Formula  Space group  Functional  Real dielectric function ε1(633 nm)  Dielectric loss factor ε″ at 633 nm wavelength
Sc4MgRu3  P4/mmm  r2SCAN  -0.93  20
Ca2Se3Y  Immm  r²SCAN+rVV10  1.7  0.70